DFT results

We ran r²SCAN on BrCl<sub>5</sub>Cs<sub>2</sub>Ge (I4mm) (+1.5% uniaxial strain parallel to [001]) and found that its energy relative to the unstrained structure is 0.163 meV/atom and its stress along the uniaxial loading direction (positive for tension) is 0.179 GPa.